DFT results

| crystal | symmetry | case | theory | remark | substitution energy E_sub [eV] |
|---|---|---|---|---|---|
| FrScSe2 | P63/mmc | Cs_Fr defect, substituted fraction x = 1/8 | BEEF-vdW | doubtful: it includes the strain energy of another functional's geometry | -0.22 |
| NbIr4Al5 | P4/mmm | Sn substituting for Al (site 3 of 3), 1 in 20 | r2SCAN+SOC | doubtful: it includes the strain energy of another functional's geometry | 3.29 |
| NaPbIrH6 | F-43m | Ni_Ir defect, substituted fraction x = 1/4 | r2SCAN | - | 2.71 |
| ScCd3InO6 | R3m | Pb_In defect, substituted fraction x = 1/4 | r2SCAN | - | 1.91 |
| CaLaPt4Sn2 | P-6m2 | Cd substituting for Sn, 1 in 8 | r2SCAN+D3(BJ)-ATM | - | 0.59 |
| Rb2AcLaSe4 | P2/m | Ba substituting for La, 1 in 4 | r2SCAN | - | 2.39 |
| HgGa2Po4 | I-42m | Al substituting for Ga, 1 in 10 | r2SCAN | - | -0.18 |
| Y2Co2Zn | Immm | Cu substituting for Co, 1 in 12 | PET-OMat-S (machine-learned potential) | - | -0.02 |
| Y6PtTe3S2 | C2/m | Br_S defect, substituted fraction x = 1/8 | r2SCAN | - | 1.87 |
| LaScCu4 | Cmmm | Co_Cu defect, substituted fraction x = 1/16 | PBEsol | - | 0.33 |
| Sr2SiS4 | P21/m | Se_S defect (site 2 of 3), substituted fraction x = 1/16 | HSE06 | - | 0.29 |
| SnGe9Si2 | Cm | Bi substituting for Ge (site 4 of 9), 1 in 27 | HSE06 | doubtful: it includes the strain energy of another functional's geometry | 1.56 |